- TaMnIrNi (space group Pmmm): OFR2 (remark: doubtful: it includes the strain energy of another functional's geometry) energy of formation -0.4 eV/atom
- Mg5SnS4Te2 (space group P3m1): r²SCAN energy of formation -1.1 eV/atom
- CdSnSeTe (space group P6_3mc): DFT-LDA (remark: doubtful: it includes the strain energy of another functional's geometry) energy of formation -0.2 eV/atom
- Sr2GaSe4 (space group P2_1/c): r²SCAN energy of formation -1.6 eV/atom
- Ba4PtAu (space group C2/m): GGA-PBEsol energy of formation -0.5 eV/atom
- Co4Ga (space group I4/m): HSE (remark: doubtful: it includes the strain energy of another functional's geometry) energy of formation -0.2 eV/atom
- Ba2BiBr (space group R-3m): SCAN+rVV10 energy of formation -1.7 eV/atom
- MgLuPd4In2 (space group R-3m): mBEEF (remark: doubtful: it includes the strain energy of another functional's geometry) energy of formation -0.8 eV/atom
- TiTa2VC3 (space group R3m): AM05 (remark: doubtful: it includes the strain energy of another functional's geometry) energy of formation -0.6 eV/atom
- Mo2CrNbN4 (space group P-3m1): GGA-PBEsol energy of formation -0.8 eV/atom
- K2BaMnV2O8 (space group P-3m1): r²SCAN energy of formation -2.7 eV/atom
- Pb5Se6 (space group C2/m): OFR2 (remark: doubtful: it includes the strain energy of another functional's geometry) energy of formation -0.5 eV/atom
- Nb5CN4 (space group R-3m): PET-OMat-S (machine-learned potential) energy of formation -0.8 eV/atom
- Nb2Mn3Pt (space group P6_3/mmc): PET-OMat-S (machine-learned potential) energy of formation -0.3 eV/atom
- V2CSn (space group Ama2): MACE-MPA-0 (machine-learned potential) energy of formation 0.5 eV/atom
- Pt2Cu3Al2 (space group R3m): GGA-PBEsol energy of formation -0.2 eV/atom